First-principles data

r2SCAN run on CsFeSiO4 (Pna21) finished: atomic volume = 17.3 A^3/atom